According to r2SCAN meta-GGA, GaFeMnCr (I-4m2, #119) has an average partial charge on chromium by Bader partitioning of 0.45 e, an average partial charge on manganese by Bader partitioning of 0.18 e, an average partial charge on iron by Bader partitioning of -0.21 e and an average partial charge on gallium by Bader partitioning of -0.42 e.
According to r2SCAN meta-GGA, cubic antiperovskite InMn3N has a Drude plasma energy ħΩ_p of 4.31 eV, an RMS Fermi velocity of 4.32 ×10⁵ m/s, a ρ0 × λ of 12.3 ×10⁻¹⁶ Ω m² and a current spin polarisation P of 18 %.
At the r2SCAN meta-GGA level, NiMgGe (I4/mmm, #139) shows a Drude plasma energy ħΩ_p of 4.63 eV, an RMS Fermi velocity of 4.64 ×10⁵ m/s, a ρ0 × λ of 13.2 ×10⁻¹⁶ Ω m², a lowest free-carrier plasma energy of 2.72 eV, a plasma frequency along the direction where it is highest of 5.33 eV and a ρλ product along the best axis of 10.0 ×10⁻¹⁶ Ω m².
According to r2SCAN meta-GGA, InRh4Sr2Ge3 (P-4m2, #115) has a hyperbolic window width of 0.00 eV and an average imaginary part of the interband relative permittivity (800–2500 nm) of 39.
At the r2SCAN+U level, Cs2KCrF6 (Fm-3m) shows an E_above_hull of 0.0 meV per atom and a density ρ of 4.30 g/cm³.
According to r2SCAN meta-GGA, Sr2Mg4SnGe3 (P-4m2) has a density of states at the Fermi energy of 0.18 per eV per atom.
At the r2SCAN shifted to the HSE06 gap level, USc3S6 (P21/m, #11) shows a n(0) of 3.81, an electronic contribution to the dielectric constant of 14.5, a 589 nm refractive index of 2.90, a Δn(λ → ∞) of 1.293, a 589 nm birefringence of 0.233 and a photon energy hν at the 1 per micron onset of direct absorption of 0.47 eV.
According to r2SCAN meta-GGA, AgBi(SO4)2 (R-3) has an energy separation ΔE to the next valence band of 0.12 eV.
At the r2SCAN+rVV10 level, TcI2F2 (Immm, #71) shows an average Bader volume per Tc atom of 13.5 Å3, an average Bader volume per I atom of 35.7 Å3 and an average Bader volume per F atom of 15.4 Å3.
At the r2SCAN+rVV10 shifted to the HSE06 gap level, PuI2Br (Immm, #71) shows a computed excess of the optical onset over the energy gap of 0.81 eV, a photon energy hν at the 10 per micron onset of direct absorption of 3.28 eV, a 589 nm absorption coefficient due to k-conserving transitions of 0.00 per μm and a η_max of an ideal 0.5 μm thick solar cell (direct transitions only) of 2.7 %.
According to r2SCAN+rVV10, CuPS3 (R-3) has a copper electric field gradient (Vzz) of -0.36 ×10²¹ V/m², an electric field gradient asymmetry η at the copper nucleus of 0.00, an unsigned quadrupole coupling constant (QCC) of Cu of 1.92 MHz, a max. NQR freq. (Cu) of 0.962 MHz, a phosphorus electric field gradient (Vzz) of -1.43 ×10²¹ V/m² and an electric field gradient asymmetry η at the phosphorus nucleus of 0.00.
At the r2SCAN meta-GGA level, Y2Ni3IrGa4 (P-4m2) shows an Y 4d PDOS at EF (states/eV/Y atom) of 0.78, a Ni 3d PDOS at EF (states/eV/Ni atom) of 0.54, an Ir 5d PDOS at EF (states/eV/Ir atom) of 0.37, a Ga 4s PDOS at EF (states/eV/Ga atom) of 0.048 and a Ga 4p PDOS at EF (states/eV/Ga atom) of 0.45.